Computed values

HSE06 on r²SCAN geometries run on amorphous In-Ga-Zn-O (In:Ga:Zn = 3:1:1), Ga atom (bonded to 5 O; 3.61 Å from the defect) at an O vacancy holding one H (charge +1; as H on metal; the missing O was bonded to 3 In; nearest metals In at 2.1 Å, In at 2.1 Å, In at 2.1 Å, Ga at 3.5 Å and In at 3.8 Å) (remark: such values missed their lab check; a learned potential made the glass) finished: ⁷¹Ga C_Q = -14.5 MHz
r2SCAN run on low-density amorphous structure of InGaZnO₄ at 5.24 grams per cubic centimetre, Ga atom (bonded to 4 O at 1.82 to 1.88 Å) (the lower in coupling of 2 such), pristine, quenched model 7 (remark: such values missed their lab check; a learned potential made the glass) finished: ⁷¹Ga C_Q = -12.4 MHz, quadrupole asymmetry parameter η = 0.80
LAK on r²SCAN geometries run on amorphous Ga-Zn mixed oxide with a molar Ga-to-Zn ratio of 5:1, Ga atom (bonded to 4 O; 3.60 Å from the defect) at an O vacancy holding one H (charge -1; as H on metal; the missing O was bonded to 2 Ga and 1 Zn; nearest metals Ga at 1.2 Å, Ga at 1.8 Å, Zn at 2.5 Å, Ga at 3.3 Å and Ga at 3.3 Å) (remark: such values missed their lab check; a learned potential made the glass; metals trap two of the electrons, and in HSE06 such forms are almost never as stable as charge +1) finished: ⁷¹Ga C_Q = -14.4 MHz
LAK on r²SCAN geometries run on non-crystalline Ga₂O₃, Ga atom (bonded to 4 O and 1 H; to 4 O without the defect; 1.75 Å from the defect) at interstitial H (charge -1; as H on metal; nearest metals Ga at 1.7 Å, Ga at 1.8 Å, Ga at 2.6 Å, Ga at 3.2 Å and Ga at 3.4 Å) (remark: such values missed their lab check; a learned potential made the glass; usually not the lowest form at this charge) finished: ⁷¹Ga C_Q = 14.2 MHz